Compound & Case & Method & Remark & Shortest edge of the pseudocubic cell [Å] & Middle edge of the pseudocubic cell [Å] & Longest edge of the pseudocubic cell [Å] \\
\hline
polar Pca2₁ HfO₂ containing Sr on 3.12% of cation sites together with compensating O-site vacancies on 1.56% of O sites & clamped to the polar phase's (001) plane at +3% biaxial strain, in its own lowest orientation, one quasi-random Hf31SrO63 cell & r2SCAN+rVV10 & not checked against measurements & 4.941 & 5.173 & 5.401 \\
tetragonal (P42/nmc) HfO2 with Y on 12.5% of the cation sites and compensating vacancies on 3.12% of the O sites, with the dopants filling adjacent cation planes in turn, normal to the polar phase's a axis & stress-free, Hf28Y4O62 cell & r2SCAN+rVV10 & the tetragonal cell is distorted, and is tetragonal only on average & 5.082 & 5.113 & 5.152 \\
antipolar orthorhombic (Pbca) HfO2 with Bi on 6.25% of the cation sites and compensating vacancies on 1.56% of the O sites & stress-free, one quasi-random Hf30Bi2O63 cell & DFT-r2SCAN & not checked against measurements & 5.022 & 5.099 & 5.259 \\
monoclinic ZrO₂ (P21/c) alloyed with Lu and Nb at 3.12% and 3.12% of the metal sites, respectively & stress-free, one quasi-random Zr30LuNbO64 cell & DFT-HSE06 & not checked against measurements & 5.151 & 5.196 & 5.326 \\
nonpolar orthorhombic Pbcn polymorph of HfO₂ in which Gd occupies 6.25% and Ce occupies 3.12% of the metal sites while vacancies on 1.56% of the O sites maintain electroneutrality & stress-free, one quasi-random Hf29Gd2CeO63 cell & DFT-r2SCAN & not checked against measurements & 4.973 & 5.249 & 5.717 \\
Hf₀.₅Zr₀.₅O₂ in the tetragonal P42/nmc structure with Ga replacing 12.5% of the cations, charge-balanced by vacancies on 3.12% of the O sites & clamped to the polar phase's (001) plane at -2% biaxial strain, in its own lowest orientation, one quasi-random Hf14Zr14Ga4O62 cell & DFT-PBEsol & not checked against measurements; the tetragonal cell is distorted, and is tetragonal only on average & 4.913 & 5.111 & 5.139 \\
antipolar orthorhombic Pbca Hf₀.₅Zr₀.₅O₂ with cation fractions of 3.12% lanthanum and 3.12% tantalum & stress-free, one quasi-random Hf15Zr15LaTaO64 cell & DFT-r2SCAN & not checked against measurements & 5.043 & 5.097 & 5.259 \\
(Al, Ta)-codoped t-HfO₂ (P42/nmc) with dopants on 3.12% and 3.12% of cation sites, respectively & stress-free, one quasi-random Hf30AlTaO64 cell & DFT-PBEsol & not checked against measurements; the tetragonal cell is distorted, and is tetragonal only on average & 5.044 & 5.076 & 5.211 \\
ZrO₂:Fe (18.8 cat%) in the monoclinic P21/c phase with compensating V_O on 4.69% of sites & stress-free, one quasi-random Zr26Fe6O61 cell & r2SCAN+rVV10 & not checked against measurements; an electronic state is unsure & 5.126 & 5.150 & 5.293 \\
Si-doped m-ZrO₂ (space group P21/c), 6.25 cat.% Si, with uncompensated O vacancies at 1.56% of O sites & stress-free, one quasi-random Zr30Si2O63 cell & DFT-PBEsol & not checked against measurements & 5.138 & 5.151 & 5.337 \\
(Gd, Nb)-codoped t-HfO₂ (P42/nmc) with dopants on 3.12% and 3.12% of cation sites, respectively & stress-free, one quasi-random Hf30GdNbO64 cell & DFT-PBEsol & not checked against measurements & 5.052 & 5.058 & 5.178 \\
monoclinic (P21/c) ZrO₂ with La on 12.5% and Si on 6.25% of cation sites and compensating vacancies on 3.12% of O sites & stress-free, one quasi-random Zr26La4Si2O62 cell & DFT-r2SCAN & not checked against measurements & 5.241 & 5.269 & 5.378 \\
monoclinic (P21/c) HfO2 with Al on 6.25% of the cation sites and V on 6.25% of the cation sites & stress-free, one quasi-random Hf28Al2V2O64 cell & DFT-PBEsol & not checked against measurements & 5.063 & 5.107 & 5.289 \\
Hf₀.₅Zr₀.₅O₂ in the tetragonal P42/nmc structure with La replacing 18.8% of the cations, charge-balanced by vacancies on 4.69% of the O sites & stress-free, one quasi-random Hf13Zr13La6O61 cell & DFT-PBEsol & not checked against measurements; the tetragonal cell is distorted, and is tetragonal only on average; nearer to cubic than to tetragonal & 5.175 & 5.184 & 5.192 \\
antipolar HfO₂, orthorhombic, SG 61 (Pbca) & clamped to the polar phase's (011) plane at -3% biaxial strain, in its own lowest orientation & DFT-r2SCAN & not checked against measurements & 5.013 & 5.047 & 5.089 \\
polar Pca2₁ ZrO₂ containing Sc on 6.25% of cation sites together with compensating O-site vacancies on 1.56% of O sites & clamped to the polar phase's (001) plane at +2% biaxial strain, in its own lowest orientation, one quasi-random Zr30Sc2O63 cell & DFT-r2SCAN & not checked against measurements & 5.016 & 5.172 & 5.382 \\
tetragonal (P42/nmc) HfO₂ co-doped with Y on 6.25% and Gd on 6.25% of the cation sites, with compensating vacancies on 3.12% of the O sites & stress-free, one quasi-random Hf28Y2Gd2O62 cell & r2SCAN+rVV10 & not checked against measurements; the tetragonal cell is distorted, and is tetragonal only on average & 5.110 & 5.111 & 5.128 \\
V:HfO₂, monoclinic P21/c, with V on 12.5% and compensating vacancies on 3.12% of the cation sites & stress-free, one quasi-random Hf27V4O64 cell & DFT (LDA) & not checked against measurements & 5.013 & 5.082 & 5.247 \\
Ti:Hf₀.₅Zr₀.₅O₂ in the antipolar Pbca phase, 6.25 cation% Ti & clamped to the polar phase's (001) plane at -3% biaxial strain, in its own lowest orientation, one quasi-random Hf15Zr15Ti2O64 cell & DFT-r2SCAN & not checked against measurements & 4.880 & 5.107 & 5.270 \\
Ca-doped antipolar orthorhombic Pbca Hf₀.₅Zr₀.₅O₂ with 6.25% Ca on the cation sites and 3.12% charge-compensating O vacancies on the O sites & stress-free, one quasi-random Hf15Zr15Ca2O62 cell & r2SCAN+rVV10 & not checked against measurements & 5.012 & 5.104 & 5.256 \\
Hf₀.₅Zr₀.₅O₂ in the tetragonal P42/nmc structure with La replacing 6.25% of the cations, charge-balanced by vacancies on 1.56% of the O sites & clamped to the polar phase's (001) plane at -3% biaxial strain, in its own lowest orientation, one quasi-random Hf15Zr15La2O63 cell & DFT (LDA) & not checked against measurements; the tetragonal cell is distorted, and is tetragonal only on average & 4.872 & 5.068 & 5.205 \\
tetragonal (P42/nmc) ZrO₂ co-doped with Al on 6.25% and Si on 3.12% of the cation sites, with compensating vacancies on 1.56% of the O sites & stress-free, one quasi-random Zr29Al2SiO63 cell & DFT-r2SCAN & not checked against measurements; the tetragonal cell is distorted, and is tetragonal only on average & 5.076 & 5.080 & 5.205 \\
antiferroelectric orthorhombic (Pbca) HfO₂ doped with nitrogen at 9.38% of the anion sites and compensated by vacancies at 4.69% of the oxygen sites & stress-free, Hf32O55N6 cell & r2SCAN+rVV10 & not checked against measurements & 5.032 & 5.074 & 5.158 \\
Sn:ZrO₂ in the antipolar Pbca phase, 18.8 cation% Sn & stress-free, one quasi-random Zr26Sn6O64 cell & DFT-r2SCAN & not checked against measurements & 5.039 & 5.092 & 5.254 \\
monoclinic (P21/c) ZrO₂ with La on 6.25% and Al on 6.25% of cation sites and compensating vacancies on 3.12% of O sites & stress-free, one quasi-random Zr28La2Al2O62 cell & r2SCAN+rVV10 & not checked against measurements & 5.150 & 5.230 & 5.261 \\
ZrO₂:Mg (3.12 cat%) in the monoclinic P21/c phase with compensating V_O on 1.56% of sites & clamped to the polar phase's (001) plane at +1% biaxial strain, in its own lowest orientation, one quasi-random Zr31MgO63 cell & r2SCAN+rVV10 & not checked against measurements & 5.109 & 5.247 & 5.314 \\
Fe-doped antipolar orthorhombic Pbca ZrO₂ with 12.5% Fe on the cation sites and 3.12% charge-compensating O vacancies on the O sites & stress-free, one quasi-random Zr28Fe4O62 cell & DFT-PBEsol & not checked against measurements & 5.011 & 5.060 & 5.212 \\
Ce-doped monoclinic ZrO₂ (P21/c) with 12.5% of cation sites substituted & clamped to the polar phase's (111) plane at +2% biaxial strain, in its own lowest orientation, one quasi-random Zr28Ce4O64 cell & DFT-r2SCAN & not checked against measurements & 5.050 & 5.195 & 5.392 \\
antipolar Pbca HfO₂ with a cation-site Sn fraction of 6.25% and an uncompensated O-site vacancy fraction of 1.56% & stress-free, one quasi-random Hf30Sn2O63 cell & DFT-PBEsol & not checked against measurements & 4.984 & 5.060 & 5.224 \\
monoclinic HfO₂ (P21/c) alloyed with La and W at 6.25% and 3.12% of the metal sites, respectively & stress-free, one quasi-random Hf29La2WO64 cell & DFT-r2SCAN & not checked against measurements & 5.155 & 5.208 & 5.340 \\
monoclinic (P21/c) Hf0.5Zr0.5O2 with S on 6.25% of the anion sites & stress-free, one quasi-random Hf16Zr16O60S4 cell & DFT-HSE06 & not checked against measurements & 5.194 & 5.242 & 5.283 \\
HfO₂:Y (6.25 cat%) in the monoclinic P21/c phase with compensating V_O on 1.56% of sites & clamped to the polar phase's (001) plane at 0% biaxial strain, in its own lowest orientation, one quasi-random Hf30Y2O63 cell & DFT (LDA) & not checked against measurements & 4.993 & 5.194 & 5.230 \\